HISS run on O-site N dopant in low-density a-InGaZnO4 (5.24 g/cc), at the oxygen site bound to zinc at 2.02 and 2.04 Å and to indium at 2.22 and 2.23 Å prior to defect formation (remark: a learned potential made the glass; not checked against measurements, and a related check on crystals missed; one site in one model; includes a lasting rearrangement of the glass) finished: (+/-) level's depth below the conduction band minimum = 1.55 eV, (+/-) level relative to the valence band maximum = 1.98 eV